{"formula": "amorphous GaZnO_x (Ga/Zn = 1/2)", "case": "Zn atom (bonded to 3 O; to 4 O without the defect; 2.07 Å from the defect) at an O vacancy (charge 0; the missing O was bonded to 1 Ga and 2 Zn; nearest metals Ga at 1.5 Å, Zn at 1.5 Å, Zn at 2.1 Å, Ga at 3.2 Å and Zn at 3.4 Å)", "xc": "DFT-r2SCAN", "remark": "not checked against measurements; a learned potential made the glass; with the core hole its sign may differ", "initial-state Zn 1s binding energy relative to the average for zinc in the defect-free film [eV]": 1.01, "defect-induced initial-state shift in the Zn 1s binding energy of the same atom [eV]": 0.84}
{"formula": "pristine TiN (100) facet", "case": "N atom (in NH2; bonded to 2 H, and to Ti of the surface) of the adsorbed product of the step NH3 → NH2* + H* (NH3 dissociates at a bond to H), adsorbate coverage of 0.86 per nm²", "xc": "r2SCAN on r2SCAN+rVV10 geometries", "remark": "the program warned about the relaxation's electronic state; the product may have lower forms", "initial-state Bader charge of N (no core hole) [e]": -1.32, "Bader charge of N with the core hole (hole charge included) [e]": -1.28, "change in adsorbate Bader electron population from the ground state to the core-hole state (overestimates electron transfer)": 0.46}
{"formula": "4H-SiC", "sg": "P6₃mc", "case": "(As_Si + B_C) complex, 4H polytype, charge +1, spin 1/2, on the quasi-cubic site of C and the quasi-cubic site of Si, about C1 symmetry, nucleus: As with 3 C at 1.93 Å and 1 B at 1.94 Å, part of the defect, 1.94 Å from the atom with the most spin", "xc": "r2SCAN on HSE06 geometries", "remark": "probably depends on the cell's size; the isotropic part lacks core polarization; in a test radical the isotropic part was over 25% off the all-electron value", "Fermi contact hyperfine constant of ⁷⁵As [MHz]": -36.9, "⁷⁵As anisotropic hyperfine constant b (A∥ = a + 2b) [MHz]": -1.71}
{"formula": "bare Ge(100), with buckled dimers (p(2×2))", "case": "C atom (in CH3; bonded to 3 H, and to Ge of the surface) of reacted Pt(MeCp)Me3 (split into C8H13Pt (on Ge) and CH3 (on Ge)), coverage 0.78 per nm²", "xc": "r2SCAN on r2SCAN+rVV10 geometries", "remark": "other products may be lower", "initial-state Bader charge of C (no core hole) [e]": -0.35, "Bader charge of C with the core hole (hole charge included) [e]": -1.21, "change in adsorbate Bader electron population from the ground state to the core-hole state (overestimates electron transfer)": 0.41}
{"formula": "amorphous In-Zn oxide (In:Zn = 1:1)", "case": "In atom (bonded to 4 O and 1 H; to 5 O without the defect; 1.82 Å from the defect) at an O vacancy holding one H (charge +1; as H on metal; the missing O was bonded to 1 In and 2 Zn; nearest metals Zn at 1.8 Å, In at 2.1 Å, Zn at 2.4 Å, Zn at 3.4 Å and Zn at 3.5 Å)", "xc": "DFT-r2SCAN", "remark": "not checked against measurements; a learned potential made the glass; the structure isn't a minimum in HSE06; without the cell's charged background, about 0.2 eV higher per unit of positive charge; with the core hole its sign may differ", "initial-state In 1s binding energy relative to the average for indium in the defect-free film [eV]": 0.46, "defect-induced initial-state shift in the In 1s binding energy of the same atom [eV]": 0.57}
{"formula": "reaction of Ti(OH)₂I₂ with H₂O to form Ti(OH)₃I and HI in the gas phase", "xc": "transition-state theory with Eckart tunneling on PBE0-D3(BJ)//ωB97X-D3(BJ)", "remark": "the same calculation in ωB97M-V missed its lab check on rates", "log10 of the bimolecular rate constant in cm³/(molecule·s) at 100 °C (high-pressure limit)": -15.8, "log10 of the bimolecular rate constant in cm³/(molecule·s) at 200 °C (high-pressure limit)": -15.3, "log10 of the bimolecular rate constant in cm³/(molecule·s) at 300 °C (high-pressure limit)": -15.0, "log10 of the bimolecular rate constant in cm³/(molecule·s) at 400 °C (high-pressure limit)": -14.7}
{"formula": "amorphous InZnO_x (In/Zn = 1/2)", "case": "O atom (bonded to 1 In and 3 Zn; 2.99 Å from the defect) at an O vacancy holding two H (charge +2; as one H on metal and a hydroxyl; the missing O was bonded to 2 In and 2 Zn; nearest metals Zn at 1.9 Å, In at 2.4 Å, Zn at 2.7 Å, In at 2.7 Å and Zn at 3.1 Å)", "xc": "DFT-r2SCAN", "remark": "such values missed their lab check; a learned potential made the glass", "¹⁷O NMR quadrupolar coupling parameter C_Q [MHz]": -3.71, "η (EFG)": 0.46}
{"formula": "SiO₂ on Si₀.₇₅Ge₀.₂₅(110) biaxially strained to the Si lattice constant", "case": "O atom (bonded to 2 Si at 1.63 to 1.64 Å with an angle of 125°; 2.5 Å from the defect's centre; 1.1 Å into the amorphous SiO2 from the interface) at interstitial H (charge +1; 1.4 Å into the Si0.75Ge0.25 from the interface) in a stack", "xc": "PBEsol ΔSCF on HSE06 geometries", "remark": "atoms' shifts narrowly missed their lab check; one small model of the interface", "O 1s XPS peak shift toward higher binding energy from the average position inside the amorphous SiO₂ before the defect is introduced [eV]": -0.47, "initial-state contribution to the O 1s core-level shift relative to the mean line position inside defect-free amorphous SiO₂ [eV]": 0.65, "core-hole relaxation contribution to the O 1s chemical shift vs. the defect-free a-SiO₂ interior average [eV]": -1.12}
{"formula": "the gas-phase dissociative electron attachment e⁻ + In(NH2)(NHtBu)2 → In(NHtBu)2⁻ + NH2", "xc": "ωB97M-V//ωB97X-D3(BJ)", "remark": "not checked against measurements", "thermodynamic threshold energy at 0 K [eV]": 1.12}
{"formula": "RhSi", "sg": "Pnma", "case": "V_Si–Ar complex, Ar adjacent to 6 Rh and 4 Si", "xc": "r2SCAN+rVV10 on rescaled r2SCAN geometries", "remark": "not checked against measurements; the small cell strains the interstitial, raising its energy", "vacancy trapping energy of interstitial argon neglecting zero-point energy (positive when trapping is favorable) [eV]": 4.90, "Ar–vacancy binding energy (relative to interstitial Ar, positive for attraction, with r2SCAN ZPE correction) [eV]": 4.90}
{"formula": "amorphous InGaZnO_x (In/Ga/Zn molar ratio 1/3/6)", "case": "O atom (bonded to 1 In, 1 Ga and 2 Zn; 3.04 Å from the defect) at an O vacancy holding two H (charge 0; as two H on metals; the missing O was bonded to 1 Ga and 3 Zn; nearest metals Ga at 1.6 Å, Zn at 2.1 Å, Zn at 2.2 Å, Zn at 2.7 Å and Zn at 3.4 Å)", "xc": "DFT-r2SCAN", "remark": "such values missed their lab check; a learned potential made the glass; the sign means little, as η is near 1", "¹⁷O NMR quadrupolar coupling parameter C_Q [MHz]": 2.62, "η (EFG)": 0.98}
{"formula": "amorphous InGaZnO_x (In/Ga/Zn molar ratio 1/4/1)", "case": "O atom (bonded to 1 In, 1 Ga and 1 Zn; 2.75 Å from the defect) at an O vacancy holding one H (charge -1; as H on metal; the missing O was bonded to 1 In, 1 Ga and 2 Zn; nearest metals Zn at 1.9 Å, Zn at 2.0 Å, Ga at 2.2 Å, In at 2.2 Å and Ga at 3.4 Å)", "xc": "DFT-r2SCAN", "remark": "not checked against measurements; a learned potential made the glass; metals trap two of the electrons, and in HSE06 such forms are almost never as stable as charge +1; includes a lasting rearrangement of the glass; without the cell's charged background, about 0.2 eV higher per unit of positive charge; with the core hole its sign may differ", "initial-state O 1s binding energy relative to the average for oxygen in the defect-free film [eV]": 0.09, "defect-induced initial-state shift in the O 1s binding energy of the same atom [eV]": 0.06}